When Pb3 Sn1 Te4 [Pm-3m, No. 221] is calculated with G0W0 from HSE06 with spin-orbit coupling, the inversion energy by G0W0 (negative if inverted) is -0.15 eV and the margin of the class by G0W0 is 0.15 eV.
When Gd3 In1 O6 [Ia-3, No. 206] is calculated with r²SCAN, the shear modulus is 54 GPa and the Young's modulus is 144 GPa.
We ran PBEsol+U+V (U and V by linear response) on As2 Cu5 O10 [P-1, No. 2] (element: Cu) and found that its largest moment of an atom by PBEsol+U+V is 0.72 μB.
We ran r2SCAN's bands fitted to HSE06's (with spin-orbit coupling) on Sn2SiTe6 [C2/c] and found that its band gap of the bands used, in HSE06 with spin-orbit coupling is 0.93 eV.
When B1 O3 Sb1 Sr3 [P63/mmc, No. 194] (temperature: 300, mass of: Sr, mass: 300.0) is calculated with Boltzmann equation in r2SCAN+rVV10, with Sr's mass set to 300, the mean lattice thermal conductivity at 300 K by the Boltzmann equation in r2SCAN, with one element's mass changed is 2.64 W/(m K), the lattice thermal conductivity in its best direction at 300 K by the Boltzmann equation in r2SCAN, with one element's mass changed is 2.78 W/(m K), the lattice thermal conductivity in its worst direction at 300 K by the Boltzmann equation in r2SCAN, with one element's mass changed is 2.37 W/(m K), the ratio of the best direction's lattice thermal conductivity to the worst's at 300 K by the Boltzmann equation in r2SCAN, with one element's mass changed is 1.17, the mean lattice thermal conductivity with one isotope of each element at 300 K by the Boltzmann equation in r2SCAN, with one element's mass changed is 2.75 W/(m K) and the mean width of the phonons, as a share of their frequency, at 300 K by the Boltzmann equation in r2SCAN, with one element's mass changed is 2.20 %.
When SrCd4O5 [I4/m] is calculated with r²SCAN, the lattice thermal conductivity along a at 300 K by the Boltzmann equation in r2SCAN is 4.94 W/(m K), the lattice thermal conductivity along b at 300 K by the Boltzmann equation in r2SCAN is 4.94 W/(m K), the lattice thermal conductivity along c at 300 K by the Boltzmann equation in r2SCAN is 4.14 W/(m K), the free path beyond which half of the heat is carried at 300 K by the Boltzmann equation in r2SCAN is 62.1 nm, the mean lattice thermal conductivity with one isotope of each element at 300 K by the Boltzmann equation in r2SCAN is 4.70 W/(m K) and the share of the heat-carrying phonons' scattering that is by four-phonon collisions in r2SCAN at 300 K is 12.2 %.
We ran HSE06 on Mo1 N5 Ra5 [C2/m, No. 12] and found that its calculated band gap is 0.42 eV.
We ran HSE06 on Cu3 S1 Se2 [Cmcm, No. 63] (remark: without scattering by electrons; metallic, and in good metals electrons carry most of the heat; the lattice part leaves out scattering by electrons, so may be too high) and found that its lattice thermal conductivity along a at 300 K by the Boltzmann equation in HSE06 is 3.02 W/(m K), its lattice thermal conductivity along b at 300 K by the Boltzmann equation in HSE06 is 3.41 W/(m K), its lattice thermal conductivity along c at 300 K by the Boltzmann equation in HSE06 is 1.19 W/(m K), its mean lattice thermal conductivity with one isotope of each element at 300 K by the Boltzmann equation in HSE06 is 2.56 W/(m K) and its lattice thermal conductivity in its best direction at 300 K by the Boltzmann equation in HSE06 is 3.41 W/(m K).
When Rh3 Ru5 [Pmm2, No. 25] is calculated with r2SCAN+rVV10, the bulk modulus is 328 GPa.
We ran HSE06+D3 on S1 Se1 Si1 [P21/c, No. 14] and found that its formation energy is -0.61 eV per atom.
When Ca1 Ce2 N4 Th1 [Cmmm, No. 65] is calculated with r²SCAN, the shear modulus is 77 GPa and the Young's modulus is 190 GPa.
We ran r2SCANh on F6 Pd1 Zr1 [R-3, No. 148] and found that its calculated least direct gap is 3.99 eV, its density is 4.10 g/cm³ and its energy above competing phases is 33 meV/atom.
We ran r2SCANh on RbScTe4 [P4/nbm] and found that its calculated least direct gap is 1.28 eV, its calculated band gap with spin-orbit coupling is 0.54 eV, its density is 5.25 g/cm³ and its energy above competing phases is 26 meV/atom.
We ran r²SCAN on Fe4Ni5 [I4/mmm] and found that its largest atomic moment is 3.04 μB, its magnetisation is 1.81 T, its size of the spin polarisation at Fermi level is 69 % and its lead of parallel spins over the best other order is 74 meV per magnetic atom.
We ran r²SCAN on the (001) face of Hf2 N3 Y2 [C2/m, No. 12] and found that its work function is 3.75 eV.
We ran r²SCAN on Ga1 Sr1 Zn1 [P63/mmc, No. 194] (remark: the magnetic order is undecided) and found that its magnetic moment is 0.11 μB per atom.